Calculated properties

| crystal | space group | system | theory | share of the heat-carrying phonons' scattering that is by four-phonon collisions at 300 K by the Boltzmann equation in HSE06 [%] | free path beyond which half of the heat is carried at 300 K by the Boltzmann equation in HSE06 [nm] |
|---|---|---|---|---|---|
| AgBe3AlO5 | R3m | temperature: 300 | HSE06 | 6.0 | 37.1 |
| CaCo2MnO6 | Cm | temperature: 300 | HSE06 | 5.0 | 52.1 |
| NiTeO3 | Pnma | temperature: 300 | HSE06 | 4.9 | 21.8 |
| CrF2 | P2_1/c | temperature: 300 | HSE06 | 16.4 | 8.7 |